First-principles data

formula & case & functional & remark & result \\
\hline
amorphous Ga-Zn mixed oxide with a molar Ga-to-Zn ratio of 1:1 & O atom (bonded to 1 Ga and 2 Zn at 1.79 to 1.97 Å), defect-free, quenched sample 6 & r2SCAN & such values missed their lab check; a learned potential made the glass & C_Q(¹⁷O) 5.83 MHz; quadrupolar asymmetry 0.75 \\
amorphous In-Ga-Zn oxide (In:Ga:Zn = 1:3:6) & O atom (bonded to 1 In and 3 Zn at 1.92 to 2.21 Å), defect-free, quenched sample 5 & HSE06 on r2SCAN geometries & such values missed their lab check; a learned potential made the glass & C_Q(¹⁷O) 1.94 MHz \\
amorphous In-Zn mixed oxide with a molar In-to-Zn ratio of 5:1 & O atom (bonded to 4 In; 2.58 Å from the defect) at an O vacancy with one H 2.8 Å away (charge -1; as H on metal; the missing O was bonded to 3 In; the metals nearest to the vacant site are In at 1.5 Å, In at 1.9 Å, In at 2.3 Å, In at 2.8 Å and In at 3.4 Å) & r2SCAN & such values missed their lab check; a learned potential made the glass; metals trap two of the electrons, and in HSE06 such forms are almost never as stable as charge +1 & C_Q(¹⁷O) 3.13 MHz; quadrupolar asymmetry 0.53 \\
amorphous Ga$_2$O$_3$ (a-Ga$_2$O$_3$) & O atom (bonded to 3 Ga; 2.66 Å from the defect) at an O vacancy holding two H (charge +2; as one H on metal and a hydroxyl; the missing O was bonded to 3 Ga; nearest metals Ga at 1.8 Å, Ga at 1.9 Å, Ga at 2.3 Å, Ga at 3.0 Å and Ga at 3.7 Å) & HSE06 on r2SCAN geometries & such values missed their lab check; a learned potential made the glass & C_Q(¹⁷O) 5.98 MHz \\
amorphous mixed oxide of indium, gallium and zinc in the atomic proportions 2:1:3 & O atom (neighbours Zn at 1.93 Å (which has 4 O), Zn at 2.01 Å (3 O), Zn at 2.07 Å (4 O), In at 2.21 Å (6 O); 3.2 Å from the defect) at interstitial H (charge -1; as H on metal; nearest metals Zn at 1.7 Å, Zn at 1.9 Å, Zn at 2.5 Å, Zn at 2.8 Å and Zn at 3.1 Å) & LAK on r2SCAN geometries & such values missed their lab check; a learned potential made the glass; usually not the lowest form at this charge; includes a lasting rearrangement of the glass & C_Q(¹⁷O) 2.37 MHz; quadrupolar asymmetry 0.64 \\
amorphous In-Zn mixed oxide with a molar In-to-Zn ratio of 1:5 & O atom (bonded to 4 Zn; 2.48 Å from the defect) at an O vacancy with one H 2.2 Å away (charge -1; as H on metal; the missing O was bonded to 4 Zn; the metals nearest to the vacant site are Zn at 1.6 Å, Zn at 1.6 Å, Zn at 1.9 Å, Zn at 2.3 Å and Zn at 3.4 Å) & r2SCAN & such values missed their lab check; a learned potential made the glass; it may ionize in a larger cell; metals trap two of the electrons, and in HSE06 such forms are almost never as stable as charge +1 & C_Q(¹⁷O) -1.54 MHz; quadrupolar asymmetry 0.80 \\
amorphous In-Ga-Zn oxide (In:Ga:Zn = 3:2:1) & O atom (bonded to 2 In, 1 Ga and 1 Zn; 2.46 Å from the defect) at an O vacancy with two H 2.1 and 4.1 Å away (charge +2; as one H on metal and a hydroxyl; the missing O was bonded to 1 In and 2 Ga; the metals nearest to the vacant site are Ga at 2.4 Å, In at 2.5 Å, Ga at 2.6 Å, In at 3.2 Å and In at 3.3 Å) & r2SCAN & such values missed their lab check; a learned potential made the glass & C_Q(¹⁷O) -3.86 MHz; quadrupolar asymmetry 0.69 \\
amorphous In-Ga oxide (In:Ga = 1:5) & O atom (bonded to 3 Ga; 2.78 Å from the defect) at an O vacancy holding one H (charge +1; as H on metal; the missing O was bonded to 3 Ga; nearest metals Ga at 1.5 Å, Ga at 1.9 Å, Ga at 3.4 Å, Ga at 3.6 Å and Ga at 3.6 Å) & LAK on r2SCAN geometries & such values missed their lab check; a learned potential made the glass; includes a lasting rearrangement of the glass & C_Q(¹⁷O) 4.98 MHz \\